Simulation summary

Formula & Symmetry & System & measured & Functional & Result \\
\hline
tetragonal BaZrO3 & I4/mcm & applied [100]–[001] shear of +6.75% & - & PBEsol & effective mass of electrons 0.52 m_e \\
cubic NaNbO3 & - & at 8 GPa & NaNbO3 (orthorhombic, Pbcm) at ambient pressure: density = 4.55 g/cm³; NaNbO3 (perovskite, Pm-3m) at ambient pressure: a = 3.9 Å (cubic perovskite cell) & HSE06 & a-axis length 3.886 Å; mass density 4.638 g cm⁻³; mean NN distance 2.104 Å; shortest Na–neighbor distance in the first coordination shell 2.748 Å; longest Na–neighbour distance in the first coordination sphere 2.748 Å; volumetric change -3.512 % \\